r²SCAN+rVV10 run on EtSH adsorbed on α-quartz SiO2(0001) with 9.7 F per nm², coverage 0.70 × 10¹⁴ cm⁻², molecular state finished: shortest adsorbate-surface S(ads)···Si(surf) contact (non-bonded) = 3.62 Å